germanium, biaxial ε_∥ = -0.75%, (001) plane | PBEsol on HSE06 bands with spin–orbit coupling (remark: doubtful) | hole mobility μ_⊥ at 300 K (perpendicular to the strain plane): 2876 cm²/Vs [experimental value: unstrained Ge (Fd-3m): hole mobility 1900 cm²/(V s) (bulk)]
tetragonal Al₂AsSb (P4̄m2), biaxial ε_∥ = +1.5%, (001) plane | PBEsol on HSE06 bands with spin–orbit coupling (remark: doubtful) | hole mobility μ_⊥ at 300 K (perpendicular to the strain plane): 285.2 cm²/Vs